DD-RSH-CAM run on rutile SnO2 (P42/mnm), Co on Sn's site finished: distance from the Co atom to its nearest neighbour, O (charge -1) = 2.02 Å, displacement of the Co atom from the lattice site (charge -1) = 0.00 Å, distance from the Co atom to its nearest neighbour, O (charge -2) = 2.11 Å, displacement of the Co atom from the lattice site (charge -2) = 0.00 Å
HSE06 run on monoclinic ZrO2 (P2_1/c, no. 14), Co incorporated on the Zr sublattice (CoZr) finished: distance from the Co atom to its nearest neighbour, O (charge -2) = 2.06 Å, displacement of the Co atom from the lattice site (charge -2) = 0.10 Å